| Compound | Symmetry | System | experiment | Method | Remark | Result |
|---|---|---|---|---|---|---|
| Au | - | (110) film, about 9 Å thick | - | LDA | - | vacuum work function 5.4 eV |
| AlGa5As6 | Pm | - | - | r2SCAN | - | calculated maximum bandgap in the neighbourhood of the Fermi energy 1.127 eV; calculated ε(lowest unoccupied) − ε(highest occupied) 1.127 eV |
| Zn4S3Se | Cm | (010) surface, 3.8 Å film | - | PBE0@PBE | - | ionization energy 7.4 eV |
| CdI2-type GeI2 | P-3m1 | freestanding sheet, 4L | - | PBE | - | CBM effective mass 0.22 m_e |
| 6R-PbI2 | R-3m | sheet, 1 layer | - | revPBE+D3(BJ) | - | ionization energy 6.2 eV |
| Sc3GaIn4N8 | P3m1 | Va_{N}[0] (site 7 of 8), 48-atom cell, μi = μi(pure element) | - | r2SCAN | - | defect formation enthalpy ΔHf 4.8 eV |
| Ge5Si | P3m1 | (11-20) surface, 4.0 Å film, hydrogen-capped | - | LDA | doubtful: it includes the strain energy of another functional's geometry | surface energy γ relative to the bulk crystal and gas-phase H2 0.124 J/m^2 |
| Sn2AuPd(10-10) surface | P-3m1 | slab thickness = 14.7 Å | - | PBE | - | ⟨dNN⟩ 2.760 Å; slab thickness d between the centres of the outermost atoms 13.23 Å; minimum interatomic distance 2.733 Å |
| Zintl phase TlNa(001) surface | - | slab thickness = 7.5 Å | - | PBE | - | calculated energy gap 0.0 eV |
| fluorite-type CoSi2(111) surface | - | slab thickness = 9.2 Å | - | PBE | - | DOS within ~0.2 eV of EF 0.686 states/eV per atom |
| ZrO2(100) surface | P4_2/nmc | slab thickness = 7.2 Å | - | PBEsol | doubtful: the cells may differ in a second way, such as a distortion that only some of them made, so their differences needn't come from the stated change | ⟨dNN⟩ 2.008 Å; slab thickness d between the centres of the outermost atoms 5.670 Å; minimum interatomic distance 1.989 Å |
| Pb4SnTe5 | C2/m | neutral Pb vacancy (site 2 of 2), 30-atom cell, from the pure elements | - | LDA | doubtful: it includes the strain energy of another functional's geometry | defect formation enthalpy ΔHf 1.6 eV |
| Cd(111) surface | Fm-3m | slab thickness = 7.6 Å | - | PBEsol | doubtful: the k-mesh, or the interpolation on it, may be too coarse | DOS within ~0.2 eV of EF 0.303 states/eV per atom |
| TiO(11-20) surface | P-6m2 | slab thickness = 8.4 Å | TiO (phase not stated): work function = 4.7 eV (photoemission spectroscopy) | PBEsol | - | vacuum work function 3.8 eV |
| ordered Mg0.5Cd0.5Cl2 | C2/m | - | - | PBE+D3(BJ) | - | average volume per atom 23 Å3/atom |
| AlIn2N3 | P3m1 | Va_{N}[0] (site 6 of 6), simulation box of 36 atoms | - | PBEsol | doubtful | net magnetic moment of the simulation cell (spin only) 0.116 Bohr magnetons; highest spin moment of any atom 0.006 Bohr magnetons |
| ordered Ga0.25Al0.75N | P-43m | Va_{Al}[0], simulation box of 32 atoms | - | PBEsol | - | net magnetic moment of the simulation cell (spin only) 3 Bohr magnetons; highest spin moment of any atom 0.444 Bohr magnetons |
| Nb3CN2 | Amm2 | - | - | PBE | - | average volume per atom 12 Å3/atom |
| VSc2N3 | - | slab cut parallel to the (10-10) plane, ~8 Å slab cut parallel to the {211} planes of the cubic parent structure | - | PBE | - | calculated energy gap 0.0 eV |
| ordered InAs0.5Sb0.5(11-20) surface | P3m1 | slab thickness = 4.5 Å | - | PBE | - | ionization energy 5.1 eV |
| Al8Zr2CaSr | R3m | Nb_{Zr} (next to 12 Al, 1 Ca and 3 Zr), 1-in-8 replacement | - | PBEsol | - | substitution energy E_sub 1.0 eV |
| diamond cubic Si(111) surface | Fd-3m | H-terminated 12.6 Å slab | Si (Fd-3m): smallest direct gap = 3.35 eV (298 K, unstrained, E0' transition at zone centre) | LDA (VWN) | - | calculated Eg^dir 1.619 eV |
| ordered Hf0.5Zr0.5S2 | P2/m | freestanding sheet, layer number N = 1 | - | optB88-vdW | - | cleaving energy 0.4 J/m^2 |
| rock-salt PbSe(001) surface | Fm-3m | slab thickness = 12.2 Å | - | PBEsol | - | ionization energy 4.5 eV |